CdHgZnTe₃ in P3m1 | DFT-PBEsol | formation energy -0.3 eV/atom
Zr₅Bi₃P in P6₃/mcm, lattice fixed to that of Zr₅Bi₃As | DFT-PBE | density of states within about 0.4 eV of the Fermi energy 0.622 states/eV per atom
CsBaI3 in Pm-3m | DFT-PBE (remark: doubtful) | mh* (harmonic average over directions) 1.621 m₀
V2HfTa2C5 in Immm, -0.8% biaxial strain in the (010) plane | DFT-PBEsol | cell volume per atom 10 Å³ per atom